First-principles data

[DFT (LDA)] ordered Sc0.4In0.2Al0.4N in R3m, no. 160: V/N = 10.1 Å³/atom
[DFT (r2SCAN)] Ga5AlP4As2 in P3m1, no. 156: V/N = 21.4 Å³/atom
[SevenNet-0 (machine-learned potential)] VNb6In in Pm-3: V/N = 18.3 Å³/atom
[DFT-PBEsol] Ti4InSiC2 in P-6m2, no. 187: V/N = 13.6 Å³/atom
[r²SCAN+D3(BJ)] CaPS2Br in C2/m: V/N = 24.9 Å³/atom
[DFT-PBEsol] MgZnO2 in P3m1, 3 + 3 superlattice: V/N = 11.9 Å³/atom
[DFT (r2SCAN)] Ru5Al in P-62m, no. 189: V/N = 13.6 Å³/atom
[SevenNet-0 (machine-learned potential)] Y3PtAl3Si2 in P-62m: V/N = 19.6 Å³/atom
[PET-OMat-S (machine-learned potential)] elpasolite cesium sodium yttrium fluoride in Fm-3m, no. 225: V/N = 19.4 Å³/atom
[DFT (r2SCAN)] ScPt2Ni in P4/mmm, no. 123: V/N = 14.8 Å³/atom
[SevenNet-l3i5 (machine-learned potential)] ordered TaW0.5Mo0.5 in Fm-3m, no. 225: V/N = 17.0 Å³/atom
[MACE-MPA-0 (machine-learned potential)] Mg2SnZn2Te5 in Imm2, no. 44: V/N = 35.1 Å³/atom
[DFT (r2SCAN)] La3Pt6Cu2Au in C2/m: V/N = 18.8 Å³/atom
[DFT-PBEsol] Rb2KTlBr4 in P2/m: V/N = 37.6 Å³/atom
[SCAN+rVV10] In2PtAg in P4/mmm, no. 123: V/N = 18.1 Å³/atom
[hybrid DFT (HSE06)] B2NP in R3m, no. 160: V/N = 8.6 Å³/atom